Si$_{2}$Se$_{2}$SO (C2, monoclinic) | PBEsol+D3(BJ) (remark: doubtful: it includes the strain energy of another functional's geometry) | excess enthalpy over a mechanical mixture of C2 Si$_{2}$S$_{3}$O and C2 Si$_{2}$Se$_{3}$O -4.252 meV atom⁻¹